Q: What does SCAN+rVV10 give for K$_2$YO$_6$I (#225)?
A: The computed smallest direct gap is 2.950 eV.

Task: estimate the DFT-r2SCAN result for SrScZn2Ga2 (P-3m1) (on the lattice of SrYZn2Ga2).
Answer: resistivity times mean free path, ρλ (along c) 30.09 10⁻¹⁶ Ω m²

Q: What does DFT-r2SCAN give for zinc mercury tungsten oxide (Zn$_3$HgW$_2$O$_8$) (#1) (uniaxial strain ε = +2.4% along [001])?
A: The volume is 14.1 Å³ per atom.

Q: What does BEEF-vdW give for MgBeCu2F8 (P-1)?
A: The net magnetic moment is 0.17 μB per atom.

Q: What does DFT-PBEsol give for wurtzite-derived Zn$_2$PN$_3$?
A: The volume is 10.4 Å³ per atom.

Q: What does DFT-r2SCAN give for LuCu$_4$In intermetallic (#216)?
A: The volume is 15.0 Å³ per atom.

Q: What does r2SCAN+rVV10 give for tantalum titanium molybdenum sulfide (TaTiMoS$_6$) (#156)?
A: The density of states within about 0.2 eV of the Fermi level is 0.374 states/eV per atom.

Task: estimate the LDA+SOC result for NaLi3ZrSe4 (P-43m).
Answer: computed smallest direct gap 2.910 eV

Q: What does DFT (LDA) give for SrCa$_3$Pt intermetallic (#221)?
A: The computed band gap is 0.00 eV.

Q: What does PBEsol0 give for ZrTi$_2$GeO$_8$ (#82) (remark: without LO-TO splitting)?
A: The highest zone-center phonon frequency is 818 cm⁻¹.

Q: What does PBEsol+DMFT give for Ni$_2$In$_3$Sn intermetallic (#42)?
A: The largest lasting moment of a d shell in the paramagnet is 0.044 μB, the largest instantaneous moment of a d shell is 0.961 μB and the mass enhancement of the quasiparticles is 1.158.

Q: What does DFT-r2SCAN give for NbVFe intermetallic (#74) (biaxially strained by -2.4% in the (010) plane)?
A: The longest distance from Nb to its first shell of neighbours is 3.072 Å and the strain normal to the (010) plane is 1.894 %.